Simulation summary

hydrogen interstitial in a-InGaZnO$_{4}$, q = -1, O–H group with O–Ga = 2.15 Å, O–In = 2.30, 2.40 Å, H···O = 2.18 Å to the next O
functional: r2SCAN meta-GGA
remark: a learned potential made the glass; this method's wavenumbers just missed their lab check
ν_O-H (harmonic): 3625 cm^-1
O–H bond length: 0.973 Å
Bader charge on H: 0.58 e